At the r2SCAN level, Co1 Fe3 Ta4 [#123] shows an E<sub>form</sub> of -0.08 eV per atom. At the SCAN+rVV10 level, In1 Ni6 Sb1 [#123] (remark: doubtful: it includes the strain energy of another functional's geometry) shows an E<sub>form</sub> of -0.09 eV per atom. According to PET-OMat-S (machine-learned potential), Cr1 Hf6 Os1 Ru4 [#71] has an E<sub>form</sub> of -0.63 eV per atom. According to PBEsol, Pb5 S2 Se2 Te1 [#12] has an E<sub>form</sub> of -0.50 eV per atom. At the r2SCAN level, Al7 Pt5 Rh2 [#65] shows an E<sub>form</sub> of -1.04 eV per atom. Experiment gives NbSi2 (P6422) a formation enthalpy of -138.1 kJ/mol (hexagonal, 298 K). According to r2SCAN+rVV10, C40 niobium disilicide [#181] has an E<sub>form</sub> of -0.56 eV per atom. According to HSE06, GeTe2 [I4/mcm] has an E<sub>form</sub> of 0.13 eV per atom. At the r2SCAN+rVV10 level, La3Ag2NiGa2Sn [Ima2] shows an E<sub>form</sub> of -0.53 eV per atom. At the PET-MAD-S 1.6 (machine-learned potential) level, Ca4 Se1 Te3 [#65] shows an E<sub>form</sub> of -2.02 eV per atom. At the r2SCAN level, Fe1 Ni3 [#139] shows an E<sub>form</sub> of -0.12 eV per atom. According to r2SCAN+D3(BJ), Cl6 Cr1 Cu2 [#146] has an E<sub>form</sub> of -0.98 eV per atom. At the HSE06 level, Mg4 Ni3 Pd3 Ta2 [#123] shows an E<sub>form</sub> of -0.39 eV per atom. According to r2SCAN, Ge1 La3 S2 [#12] (C2/m order) has an E<sub>form</sub> of -2.01 eV per atom. According to PET-OMat-S (machine-learned potential), Cd4 S1 Se3 [#65] has an E<sub>form</sub> of -0.48 eV per atom. According to PBEsol, S3 Sc4 [#65] has an E<sub>form</sub> of -1.76 eV per atom. According to MACE-MPA-0 (machine-learned potential), Al4 Co1 Cu3 [#65] has an E<sub>form</sub> of -0.30 eV per atom. At the PBEsol level, As1 Co1 Fe1 [#189] shows an E<sub>form</sub> of -0.21 eV per atom. At the LDA level, Ge1 Ni2 Si1 Ta2 [#26] (remark: doubtful: it includes the strain energy of another functional's geometry) shows an E<sub>form</sub> of -0.63 eV per atom. When MgS (Fm-3m) is measured, the formation enthalpy is -347 kJ/mol (298 K). According to RPA@r2SCAN, zinc-blende magnesium monosulfide has an E<sub>form</sub> of -1.78 eV per atom. At the PBEsol level, L12 CoNi<sub>3</sub> shows an E<sub>form</sub> of 0.01 eV per atom. At the LDA level, Ge1 O4 Pb1 [#65] shows an E<sub>form</sub> of -1.51 eV per atom. According to HSE06, Ga2 In1 N4 Sc1 [#25] has an E<sub>form</sub> of -0.67 eV per atom. At the HSE06 level, Ni4 Pb4 Y3 [#71] shows an E<sub>form</sub> of -0.39 eV per atom. At the SevenNet-l3i5 (machine-learned potential) level, Cd2 O8 Pd2 Pt1 [#12] shows an E<sub>form</sub> of -0.63 eV per atom. According to PBEsol, Ag2 Be1 Sn1 Te4 [#40] has an E<sub>form</sub> of -0.10 eV per atom. At the PBEsol level, MgGeTe2 [P4/mmm] shows an E<sub>form</sub> of -0.46 eV per atom. At the r2SCAN+rVV10 level, C<sub>7</sub>H<sub>8</sub>N<sub>4</sub>Se [#4] (remark: doubtful: it includes the strain energy of another functional's geometry) shows an E<sub>form</sub> of -0.04 eV per atom. According to LDA, In2SnS [I-42d] (remark: doubtful: it includes the strain energy of another functional's geometry) has an E<sub>form</sub> of -0.22 eV per atom. According to PBEsol, Ag7 Cd1 [#69] has an E<sub>form</sub> of -0.03 eV per atom. According to HSE06, O1 Sb1 Se1 [#139] (remark: doubtful: it includes the strain energy of another functional's geometry) has an E<sub>form</sub> of -0.57 eV per atom. At the PBEsol level, Co1 La2 O4 [#64] shows an E<sub>form</sub> of -2.73 eV per atom. According to PBEsol, Al2 Fe8 Si1 [#12] (spins ferromagnetic) has an E<sub>form</sub> of -0.25 eV per atom.